First-principles data

Q: What does SevenNet-l3i5 (machine-learned potential) give for hexagonal Y$_{3}$FeMg$_{5}$ (space group #189) (remark: not the ground state; doubtful: it relaxed to a cell whose proportions differ from the given one's by over 8%)?
A: The lowest zone-center optical phonon frequency (negative if imaginary) is 83.45 cm^-1.

Q: What does MACE-MPA-0 (machine-learned potential) give for cubic Pb$_{2}$TiSnO$_{6}$ (space group #225)?
A: The lowest zone-center optical phonon frequency (negative if imaginary) is -142.5 cm^-1.

Task: estimate the PET-OMAD-S (machine-learned potential) result for ScHfP (space group P4/nmm).
Answer: lowest zone-center optical phonon frequency (negative if imaginary) 131.9 cm^-1

Q: What does MACE-MPA-0 (machine-learned potential) give for tetragonal Ti$_{2}$Ir$_{2}$In (space group #127)?
A: The lowest zone-center optical phonon frequency (negative if imaginary) is 64.24 cm^-1.

Task: estimate the PET-OMat-S (machine-learned potential) result for tetragonal Hf$_{5}$Ni$_{4}$Ge (space group #123).
Answer: lowest zone-center optical phonon frequency (negative if imaginary) 24.72 cm^-1

Task: estimate the SevenNet-0 (machine-learned potential) result for monoclinic Ag$_{4}$Zn$_{2}$TiGeTe$_{8}$ (space group #5).
Answer: lowest zone-center optical phonon frequency (negative if imaginary) 21.93 cm^-1

Task: estimate the PET-OMAD-S (machine-learned potential) result for tetragonal MgHg$_{2}$Zn$_{2}$Se$_{5}$ (space group #119).
Answer: lowest zone-center optical phonon frequency (negative if imaginary) 20.93 cm^-1

Q: What does PBEsol give for L12 TiAl3 (space group Pm-3m) (-1% uniaxial strain along [110])?
A: The lowest zone-center optical phonon frequency (negative if imaginary) is 262.7 cm^-1.

Task: estimate the EAM (force field) result for tetragonal NiW$_{8}$ (space group #139).
Answer: lowest zone-center optical phonon frequency (negative if imaginary) 107.2 cm^-1

Task: estimate the rVV10 result for monoclinic C$_{5}$H$_{12}$N$_{2}$S (space group #14).
Answer: lowest zone-center optical phonon frequency (negative if imaginary) 37.57 cm^-1

Task: estimate the PET-OMat-S (machine-learned potential) result for Hf8Co (space group I4/mmm).
Answer: lowest zone-center optical phonon frequency (negative if imaginary) -46.28 cm^-1

Task: estimate the SevenNet-0 (machine-learned potential) result for tetragonal Pt$_{7}$GeSi$_{6}$ (space group #123) (remark: doubtful: it relaxed to a cell whose proportions differ from the given one's by over 8%).
Answer: lowest zone-center optical phonon frequency (negative if imaginary) -77.80 cm^-1

Q: What does SevenNet-l3i5 (machine-learned potential) give for cubic Nb$_{2}$AlMo (space group #225)?
A: The lowest zone-center optical phonon frequency (negative if imaginary) is 57.12 cm^-1.

Q: What does LDA+U give for trigonal La$_{2}$CCl$_{2}$ (space group #164)?
A: The lowest zone-center optical phonon frequency (negative if imaginary) is -150.8 cm^-1.

Q: What does PET-OMAD-S (machine-learned potential) give for tetragonal Cs$_{2}$Rb$_{2}$Mg$_{4}$Sb$_{3}$As (space group #107)?
A: The lowest zone-center optical phonon frequency (negative if imaginary) is 46.58 cm^-1.

Q: What does PBEsol give for orthorhombic CuHSe (space group #40)?
A: The lowest zone-center optical phonon frequency (negative if imaginary) is 69.80 cm^-1, the strong optical absorption onset E$_{onset}$ at 10 μm⁻¹ is 1.666 eV, the reflectivity at 589 nm is 35.32 %, the refractive index at 589 nm is 3.507, the 589 nm extinction coefficient is 1.173 and the refractive index at 193 nm is 2.603.

Task: estimate the PBEsol result for BaTa4O6 (space group P4/mmm).
Answer: lowest zone-center optical phonon frequency (negative if imaginary) 89.08 cm^-1

Task: estimate the SevenNet-0 (machine-learned potential) result for orthorhombic Hf$_{2}$FeCoNi$_{2}$GaAl (space group #25).
Answer: lowest zone-center optical phonon frequency (negative if imaginary) 23.96 cm^-1

Q: What does SevenNet-0 (machine-learned potential) give for hexagonal ScFeSb (space group #186) (remark: doubtful: it relaxed to a cell whose proportions differ from the given one's by over 8%)?
A: The lowest zone-center optical phonon frequency (negative if imaginary) is 80.35 cm^-1.

Task: estimate the PET-OMat-S (machine-learned potential) result for Ga6InN2As5 (space group Cm).
Answer: lowest zone-center optical phonon frequency (negative if imaginary) 45.75 cm^-1

Task: estimate the PBEsol result for Sc3Ag3VTe8 (space group R-3m).
Answer: lowest zone-center optical phonon frequency (negative if imaginary) -26.71 cm^-1

Q: What does MEAM (force field) give for orthorhombic CrCo$_{2}$ (space group #63)?
A: The lowest zone-center optical phonon frequency (negative if imaginary) is 93.57 cm^-1.

Task: estimate the PET-OMat-S (machine-learned potential) result for Li2Ni3As (space group R-3m).
Answer: lowest zone-center optical phonon frequency (negative if imaginary) 104.2 cm^-1

Task: estimate the PBEsol result for cubic Mn$_{8}$N (space group #225) (remark: doubtful).
Answer: lowest zone-center optical phonon frequency (negative if imaginary) 117.9 cm^-1